First-principles data

WC gives tetragonal AgSe (silver selenide) [I4/m] an average DOS within approximately ±0.2 eV of the Fermi level of 0.340 states/eV per atom.
HSE06 hybrid DFT gives Cd8Al [I4/mmm] an average DOS within approximately ±0.2 eV of the Fermi level of 0.297 states/eV per atom.
DFT-LDA predicts that trigonal Ru-Co-Ag-Al compound RuCoAg2Al6 [P3m1] has an average DOS within approximately ±0.2 eV of the Fermi level of 0.348 states/eV per atom.
r2SCAN meta-GGA predicts that PbHg4S5 [I4/mmm] (at 0.5 GPa) has an average DOS within approximately ±0.2 eV of the Fermi level of 0.244 states/eV per atom.
vdW-DF-cx gives MgHf2Pt4Zn [R-3m] (+2.4% uniaxial strain along [0001], other dimensions held) an average DOS within approximately ±0.2 eV of the Fermi level of 0.504 states/eV per atom.
HSE06 hybrid DFT gives trigonal TiMoTaC3 (titanium molybdenum tantalum carbide) [P3m1] (at 12 GPa) an average DOS within approximately ±0.2 eV of the Fermi level of 0.243 states/eV per atom.
DFT-LDA gives tetragonal Fe-Pt-Ni compound Fe4Pt4Ni [I4/mmm] (at 16 GPa) an average DOS within approximately ±0.2 eV of the Fermi level of 1.296 states/eV per atom, a spin polarization near the Fermi level of -1.53 % and a largest local spin magnetic moment μ_spin of 2.433 μB.
r2SCAN meta-GGA gives tetragonal Ta-Zn compound TaZn [P4/nmm] an average DOS within approximately ±0.2 eV of the Fermi level of 0.784 states/eV per atom and an average band velocity magnitude at EF of 4.489 10⁵ m/s.